First-principles data

- hexagonal silicon carbide (P6_3/mmc): PBEsol+D3(BJ) (remark: doubtful: it includes the strain energy of another functional's geometry) energy relative to the R3m phase 647.6 meV atom⁻¹